DFT results

HSE06 hybrid DFT predicts that KRe₂S₆ [Fd-3m, no. 227] has a calculated energy gap of 0.00 eV. TPSS predicts that MgO₆Sn₂Te [Fm-3m, no. 225] has a calculated energy gap of 2.11 eV.